Calculated properties

PBEsol gives tetragonal Zr3PbBa2O9 (P4/mmm, no. 123) (pressurized to 2.5 GPa) a relative volume change of -1.457 %.

LDA gives orthorhombic NiCoGeSi (Pmc2_1, no. 26) (shear strain of +3.6% between the [001] and [100] directions) a D(E) averaged from about 0.2 eV below to about 0.2 eV above E_F of 0.350 states/eV per atom, an energy difference ΔE with respect to the unstrained lattice of 7.413 meV atom⁻¹ and a shearing stress of 5.493 GPa.

PBEsol predicts that L11 AgPt has a D(E) averaged from about 0.2 eV below to about 0.2 eV above E_F of 0.420 states/eV per atom and an average band velocity magnitude at E_F of 8.122 10⁵ m/s.

PBE gives pyrite FeS2 (Pa-3, no. 205) a m_e* of 0.34 m0.

PW91 predicts that cubic Ga7Pt3 (Im-3m, no. 229) (remark: doubtful: it includes the strain energy of another functional's geometry) has a formation enthalpy of -0.49 eV atom⁻¹.

GW (G0W0@PBE) predicts that hexagonal ordered W0.5Mo0.5Te2 (P-6m2, no. 187) has a calculated E_gap of 1.06 eV.

PBE gives CoPtPdAg (Pmmm) a net magnetic moment μ of 0.68 μB/atom.

GW (G0W0@PBEsol) gives NaAgBr2 (P4/mmm) a calculated minimum direct band gap of 4.205 eV.

GLLB-SC gives orthorhombic Ti2PbBaO6 (Amm2, no. 38) a m_e* of 0.94 m0.

PBEsol gives a sheet of Ca2CuO2Br2 (+0.8% biaxial strain in its plane) a minimum optical phonon frequency ω_min at the Γ point (imaginary modes negative) of 54.47 1/cm.

PBE+U predicts that monoclinic Ni2MnRb4O6 (C2/m, no. 12) has a unit-cell edge length a of 9.690 Å, a unit cell dimension b of 6.468 Å, a cell length c of 8.231 Å and a cell angle beta (conventional cell) of 91.40 degrees.

PBE0@PBE gives monoclinic GeSi2N4 (Pm, no. 6) ((001) biaxial strain, ε = +0.8%) a calculated minimum direct band gap of 5.835 eV.

r2SCAN+D3(BJ)+SOC gives trigonal ordered AlTe0.25Se0.25S0.5 (P3m1, no. 156) a directionally averaged hole effective mass (harmonic mean) of 0.290 m0.

PET-MAD-S 1.6 (machine-learned potential) gives cubic GaZnY6C2 (Fm-3m, no. 225) a G_VRH of 57.05 GPa, a Young's modulus (Voigt–Reuss–Hill average) of 139.9 GPa, a C11 of 175.2 GPa, a C12 of 40.08 GPa, a C44 of 50.95 GPa and a Poisson's ratio from the Hill-averaged bulk and shear moduli of 0.226.

PBE gives tetragonal TiSnPb2O6 (P4/mmm, no. 123) (remark: doubtful) a directionally averaged hole effective mass (harmonic mean) of 1.422 m0.

LDA gives Tl3ClBr2 (P-6m2) a V/N of 32.4 A^3/atom.

PBE+U gives orthorhombic AgNi5F12 (Cmmm, no. 65) a V/N of 12.1 A^3/atom.

PBEsol gives orthorhombic Ga2TaScAs2 (F222, no. 22) a formation enthalpy of -0.48 eV atom⁻¹.

HSE06 gives orthorhombic FeCaOS (Cmc2_1, no. 36) ((001) biaxial strain, ε = -1.5%) a maximum spin magnetic moment on a single atom of 3.435 Bohr magnetons.

PET-OMat-S (machine-learned potential) predicts that SnSi4C3Ge2 (R3m) (at 8 GPa) has a V/N of 14.6 A^3/atom.

LDA gives trigonal ordered Sn0.5Si0.5C (P3m1, no. 156) a calculated minimum direct band gap of 2.787 eV.

revPBE gives cubic Re2MoTi (Fm-3m, no. 225) a V/N of 15.4 A^3/atom.

PBEsol predicts that Mo2Ni3Ag3 (Pm) has a V/N of 13.9 A^3/atom.

PET-MAD-S 1.6 (machine-learned potential) predicts that monoclinic GeSn2N4 (P2_1/m, no. 11) (remark: without LO-TO splitting) has a highest phonon wavenumber at q = 0 (without LO–TO splitting) of 844 1/cm.

PBE+D3(BJ) predicts that monoclinic ordered W0.25Mo0.75S1.25Se0.75 (Pm, no. 6) (shear strain of +4.5% between the [010] and [001] directions) has an energy difference ΔE with respect to the unstrained lattice of 2.356 meV atom⁻¹ and a shearing stress of 0.857 GPa.

PBE predicts that orthorhombic AgW6 (Fmmm, no. 69) ((100) biaxial strain, ε = +1.6%) has a D(E) averaged from about 0.2 eV below to about 0.2 eV above E_F of 0.556 states/eV per atom and a mean in-plane stress (negative in compression) of 6.152 GPa.

LDA predicts that Sc4CdSnC2 (P-6m2) has a calculated E_gap of 0.00 eV.

GW (G0W0@PBEsol) gives cubic AlB3N4 (P-43m, no. 215) (+4.5% strain along the [111] axis, no transverse cell relaxation) a calculated minimum direct band gap of 4.953 eV.

PBE gives monoclinic PtHfP2Cl2 (P2/m, no. 10) a D(E) averaged from about 0.2 eV below to about 0.2 eV above E_F of 0.297 states/eV per atom.

PBEsol gives tetragonal ordered Al0.5Ga0.5Sb (P-4m2, no. 115) a V/N of 28.8 A^3/atom.

PBE+D3(BJ) predicts that hexagonal ordered W0.5Mo0.5S2 (P-6m2, no. 187) (uniaxial [1-100] strain of -2%) has a minimum optical phonon frequency ω_min at the Γ point (imaginary modes negative) of 33.03 1/cm, an average electronic part of the relative permittivity of 12.13 and an orientationally averaged refractive index in the long-wavelength limit of 3.483.

PBE+D4 gives a sheet of In3Al2GaSe4Te2 (+3% uniaxial strain along a shortest lattice vector) a m_e* of 0.21 m0.